Computed values

r²SCAN+rVV10 predicts that the (010) surface of PdN2Se (Cmcm) (ending in Se over 2 Pd and, on the other side, ending in 2 N over 2 N) has a mean surface energy of 0.063 J/m², a cleavage energy of 7.9 meV/Å² and a mean tensile surface stress averaged over directions of 0.1 N/m.

HSE gives a Ti vacancy (V_{Ti}) in TiBa₃S₅ (I4/mcm, #140) a transition level above valence band (+2/0) of 0.79 eV, a transition level below conduction band (+2/0) of 1.42 eV, a transition level above valence band (0/-2) of 1.37 eV, a transition level below conduction band (0/-2) of 0.84 eV, a transition level above valence band (-2/-4) of 1.76 eV and a transition level below conduction band (-2/-4) of 0.45 eV.

r²SCAN with HSE06 band edges predicts that Mo at the Ta position (Mo_{Ta}) in monoclinic rubidium tantalate (crystallographic site 4i, (x, y, z) = (0.26, 0, 0.7)) has a unpaired electrons (charge +1) of 0.00, a unpaired electrons (charge 0) of 1 and a unpaired electrons (charge -1) of 2.

r²SCAN gives the Ga₇AuCa₂ (112) surface (P4mm, #99) (top layer 2 Ga, then Ca₂Ga₄) a work function of 4.07 eV.